Computed values

HSE06-D3(BJ)//r2SCAN+rVV10 gives the reaction Al(acac)2* + F* + Sn(acac)2(g) → Al(acac)3* + SnF(acac)(g) at a top Al atom (originally bonded to 4 F and 2 O) on amorphous AlOF (in a rebuilt form of the surface, 1.39 nm² cell) (remark: not checked against measurements; a state may be metastable; crowded by its periodic images; one site of one small amorphous model) a ΔE_uptake of the ligand of 1.28 eV.